Simulation summary

Ti2NbIn intermetallic [Fm-3m, #225], (110) face, film 11.6 angstroms in thickness by DFT-r2SCAN → WF 4.41 eV
hafnium niobium sulfide Hf4NbS10 [C2/m, #12], ultrathin sheet, 1-layer by HSE12s (remark: doubtful) → WF 5.52 eV
SrLa2Ag [P4mm], (110) surface, 5.3 Å film by v2-sregTM → WF 2.69 eV
CoNi intermetallic [R-3m, #166], (10-11) face, film 8.5 angstroms in thickness by DFT-PBEsol → WF 4.91 eV
titanium zinc germanide Ti2ZnGe3 [Amm2, #38], (110) face, film 7.7 angstroms in thickness by DFT-r2SCAN → WF 4.28 eV
VMn2Co [Fm-3m], (110) surface, 8.0 Å film by DFT-r2SCAN (remark: doubtful) → WF 4.47 eV
YAgCu intermetallic [I4mm, #107], (110) face, film 7.5 angstroms in thickness by DFT-HSE06 → WF 3.41 eV
ZrCuAl [P-62m], (10-10) surface, 17.0 Å film by r2SCAN+D3(BJ)-ATM → WF 3.55 eV
Ta5Cu intermetallic [C2/m, #12], (110) face, film 9.6 angstroms in thickness by DFT-r2SCAN → WF 3.80 eV
NiPt, (001) film, about 8 Å thick, with Ru for the outermost Ni by DFT-PBEsol → WF 5.55 eV
RuGeSi [P4/nmm, #129], (001) face, film 5.4 angstroms in thickness by DFT-HSE06 → WF 4.98 eV
IrCo4Al5 intermetallic [P4/mmm, #123], (101) face, film 11.2 angstroms in thickness by BEEF-vdW → WF 4.29 eV
LaRhPdSbAs, thin film exposing the (100) face, slab thickness of about 9 Å, indexed in the ordered cell, Rh atoms nearest the surface replaced with Ni by HSE03 → WF 4.10 eV
Sr2Pd [I4/mcm], (100) surface, 11.1 Å film by DFT-HSE06 → WF 2.36 eV
SrPtCuAs2 [P4/nmm], (100) surface, 8.7 Å film by DFT-PBEsol → WF 3.97 eV
IrAuSn4, (101) film, about 11 Å thick ({111} on the underlying cubic axes), with In for the outermost Sn by rMS-RPBEl → WF 4.04 eV
Zr3TiVN5 [Imm2], (010) surface, 6.7 Å film by DFT-r2SCAN (remark: not the ground state) → WF 2.41 eV
scandium indium bismuth nitride Sc4InBiN2 [P-6m2, #187], (11-20) face, film 6.6 angstroms in thickness by DFT-HSE06 → WF 3.39 eV
La4GaSb [C2/c], (100) surface, 4.1 Å film by DFT-HSE06 → WF 2.81 eV
Zn3In intermetallic [Cmcm, #63], (001) face, film 8.4 angstroms in thickness by HSE12 → WF 4.36 eV
TiCo5 intermetallic [Cmmm, #65], (100) face, film 5.2 angstroms in thickness by DFT-r2SCAN (remark: doubtful) → WF 4.20 eV
AgBSe2, neutral Ag monovacancy in a sheet, 32-atom supercell by DFT-r2SCAN → WF 5.82 eV
calcium lanthanum arsenide CaLa2As2 [P4/mbm, #127], (100) face, film 8.0 angstroms in thickness by r2SCAN+D3(BJ) → WF 3.02 eV
Sr2AgAl intermetallic [P2_1/m, #11], (010) face, film 7.0 angstroms in thickness by DFT (LDA) → WF 2.31 eV
Mg4AgIn5 intermetallic, thin film exposing the (110) face, thickness of about 9 Å, with substitution of the outermost In by Sn by TM → WF 3.95 eV
Ta4Ru intermetallic [I4/m, #87], (110) face, film 15.3 angstroms in thickness by MGGAC → WF 4.12 eV
TiPt4 intermetallic, thin film exposing the (001) face, roughly 14 angstroms thick, using the ordered phase's crystallographic axes by DFT (LDA) → WF 4.95 eV
uranium bismuth nitride U2BiN2 [I4/mmm, #139], (101) face, film 11.0 angstroms in thickness by DFT-PBEsol → WF 2.45 eV
PtN2, (001) film, about 12 Å thick by DFT-PBEsol → WF 5.03 eV
Co4Ni3 [P63/m], (0001) surface, 5.9 Å film by DFT-r2SCAN → WF 4.94 eV
Sb2Te5, neutral Sb monovacancy in a sheet, 35-atom supercell by DFT (LDA) → WF 4.39 eV
FeGaAl [I4mm], (100) surface, 12.1 Å film by DFT-HSE06 (remark: doubtful) → WF 4.13 eV